Task: estimate the DFT-HSE06 result for orthorhombic ordered ScAs0.25Sb0.75 (space group Cmmm, No. 65).
Answer: calculated bandgap 0.0 eV

Task: estimate the r2SCAN+D3(BJ)-ATM result for SrCuSi (space group P63/mmc).
Answer: electronic density of states near the Fermi level (within about 0.2 eV) 0.645 states/eV per atom

Q: What does PET-OMat-S+D3(BJ) (machine-learned potential) give for TaV3O10 (space group P1)?
A: The aggregate shear-wave velocity V_S is 3.552 km/s and the elastic-constant Debye temperature T_D is 530.2 K.

Task: estimate the OFR2 result for tetragonal CaLiPb intermetallic (space group I4/mmm, No. 139).
Answer: ΔH_f -0.4 eV atom⁻¹

Task: estimate the SOGGA result for trigonal KNaZn2Sb2 (potassium sodium zinc antimonide) (space group P-3m1, No. 164).
Answer: elastic modulus C13 11.00 GPa, elastic modulus C33 19.55 GPa, elastic modulus C44 14.05 GPa, isotropic Poisson ratio (VRH) 0.203, longitudinal sound velocity v_l (polycrystalline) 3.514 km/s and aggregate shear-wave velocity V_S 2.146 km/s

Q: What does TPSS give for CdGeI4 (space group P2/m)?
A: The calculated bandgap is 1.8 eV.

Q: What does PET-OMAD-S (machine-learned potential) give for monoclinic Ag2HgGeSSe3 (space group Cm, No. 8) (-0.5% biaxial strain in the (001) plane)?
A: The average volume per atom is 25 Å³/atom.

Q: What does rSCAN give for RbGaTe2 (space group I4/mcm)?
A: The ΔH_f is -0.8 eV atom⁻¹.

Q: What does DFT-r2SCAN give for orthorhombic ordered Sn0.5Ge0.5 (space group Cmc21, No. 36)?
A: The calculated bandgap is 0.0 eV.

Q: What does DFT-HSE06 give for trigonal LaLu2NO2 (space group P-3m1, No. 164)?
A: The electronic density of states near the Fermi level (within about 0.2 eV) is 0.103 states/eV per atom.

Q: What does WC give for cubic Hf3MoCN3 (space group Pm-3m, No. 221)?
A: The electronic density of states near the Fermi level (within about 0.2 eV) is 0.486 states/eV per atom, the DOS spin polarization near E_F is 8.99 % and the maximum local spin moment is 0.541 μB.

Q: What does DFT-r2SCAN give for Ti4C2AsSe (space group P-6m2)?
A: The calculated bandgap is 0.0 eV.

Q: What does LDA (VWN) give for NaLi2LaP2 (space group P-3m1)?
A: The electron effective mass is 0.42 m_0.

Q: What does DFT-PBEsol give for rhombohedral GaAl4P4Sb (space group R3m, No. 160)?
A: The elastic-constant Debye temperature T_D is 414.8 K.

Q: What does HSEsol give for tetragonal Fe2RuGa3 intermetallic (space group P4/mmm, No. 123) (remark: doubtful: it relaxed to a cell whose proportions differ from the given one's by over 8%)?
A: The net magnetic moment μ is 0.9 Bohr magnetons per atom.

Task: estimate the SevenNet-0 (machine-learned potential) result for monoclinic TiNbCo10 intermetallic (space group C2/m, No. 12).
Answer: average volume per atom 12 Å³/atom